## Heusler MnFe2Si, Pt-for-Fe substitution (Pt_{Fe}), 1 of 16 replaced
PBEsol+DMFT results
largest lasting moment of a d shell in the paramagnet: 2.863 μB
largest instantaneous moment of a d shell: 3.161 μB

## Mg2CdZn2Te5 [No. 119], (100) face, 4.4 Å thick layer
r²SCAN results
electron affinity: 3.1 eV

## YScCu2Ga2 [P-3m1], Al substituting for Ga, 1 in 12
r²SCAN results
density of states within about 0.4 eV of the Fermi level: 0.470 states/eV per atom

## FrRuF6 [No. 166], (11-20) face, 8.1 Å thick layer
HSE06 results
mean distance to the nearest neighbour: 2.022 Å
distance between the film's outermost nuclei: 6.792 Å
shortest distance between two atoms: 1.840 Å

## BaIr2As2 [No. 139], (101) face, 15.4 Å thick layer
PBEsol results
density of states within about 0.2 eV of the Fermi level: 0.413 states/eV per atom

## Ni2CuAl [No. 47], (110) face, 8.2 Å thick layer
WC results
density of states within about 0.2 eV of the Fermi level: 0.433 states/eV per atom

## ZrTi2Ni9 [No. 166]
HSE12s results
density of states within about 0.4 eV of the Fermi level: 0.199 states/eV per atom

## τ-MnAl [P4/mmm], Pd substituting for Al, 1 in 16
HSE06 results
remark: doubtful
substitution energy: -1.6 eV

## MnCo2Al [No. 225], Zr-for-Co substitution (Zr_{Co}), 1 of 16 replaced
r²SCAN results
spin polarisation near the Fermi level: 1.09 %
net spin moment of the cell: 38.06 μB
largest spin moment on one atom: 3.153 μB

## PtCuPS2 [Cmc21]
Hartree-Fock+SOC results
remark: doubtful
calculated widest gap near the Fermi level: 6.977 eV
calculated gap between filled and empty levels: 6.977 eV

## K3CrH6 [No. 225], (110) face, 8.9 Å thick layer
r2SCAN+rVV10 results
electron affinity: 1.7 eV

## Ti2InS [No. 160], (11-20) face, 10.0 Å thick layer
BEEF-vdW results
remark: doubtful: it includes the strain energy of another functional's geometry
surface energy: 1.2 J/m²

## AgCuAu2Sn2 [No. 67], (010) face, 19.9 Å thick layer
PBEsol results
calculated band gap: 0.0 eV

## ScHfN [No. 156], (11-20) face, 4.8 Å thick layer
rMS-RPBEl results
work function: 2.9 eV

## SrNi2Ge2 [No. 139], (101) face, 11.5 Å thick layer
r²SCAN results
density of states within about 0.2 eV of the Fermi level: 0.632 states/eV per atom

## α-PbO2-type TiO2, Co-for-Ti substitution (Co_{Ti}), x_Co = 12.5%
HSE12 results
calculated gap between filled and empty levels: 1.955 eV
net spin moment of the cell: 1 μB
largest spin moment on one atom: 1.276 μB

## InGa4As4Sb [No. 8], (010) face, 8.2 Å thick layer
HISS results
electron affinity: 3.7 eV

## Cd2Hg2SSe3 [No. 156]
MACE-MPA-0 (machine-learned potential) results
shear modulus (Hill average): 13.16 GPa
Young's modulus (Hill average): 35.63 GPa
elastic constant C11: 58.15 GPa
elastic constant C12: 34.11 GPa
elastic constant C13: 27.59 GPa
elastic constant C33: 71.93 GPa

## Sc4Au3Ge [R-3m]
r2SCAN+SOC results
density of states within about 0.2 eV of the Fermi level: 0.546 states/eV per atom

## ordered LaSe1.75S0.25 [No. 1]
HSE06 results
energy of mixing from LaSe2 and LaS2 in the P21/c structure: 1.473 meV/atom

## Rh2Pt [No. 139], (100) face, 5.4 Å thick layer
r²SCAN results
calculated band gap: 0.0 eV

## Ba2Ga4PSe7 [No. 3], dopants on mutually distant sites
HSE06 results
lattice constant a: 6.313 Å
lattice constant b: 23.05 Å
lattice constant c: 6.471 Å
shortest distance between the two P atoms: 6.564 Å

## TlNO2 [No. 152], (10-10) face, 11.1 Å thick layer
MACE-MPA-0 (machine-learned potential) results
surface energy: 0.1 J/m²

## BiSbSe2Te [No. 11], sheet, 1L nanosheet
r2SCAN+D3(BJ) results
formation energy: -0.2 eV per atom